First-principles data

* F on O's site in amorphous Ga-Zn oxide (Ga:Zn = 1:1), at an O site originally bonded to Ga at 1.86 Å, Ga at 1.87 Å, Zn at 1.93 Å: HSE06 (relaxed in HSE06) (remark: a learned potential made the glass; not checked against measurements; one site in one model) energy of reaction of ½F2 with the oxygen vacancy of charge 0 to give a filled site of charge +1 (Fermi level at the bottom of the conduction band, negative if energetically favourable) -3.69 eV, energy of reaction of ½F2 with the oxygen vacancy of charge +2 to give a filled site of charge +1 (Fermi level at the bottom of the conduction band, negative if energetically favourable) -5.02 eV
* chlorine-on-oxygen substitutional defect in Ga2O3 (amorphous), mean of the values at the individual sites: HSE06 (relaxed in HSE06) (remark: a learned potential made the glass; not checked against measurements) energy of reaction of ½Cl2 with the oxygen vacancy of charge 0 to give a filled site of charge +1 (Fermi level at the bottom of the conduction band, negative if energetically favourable) -0.32 eV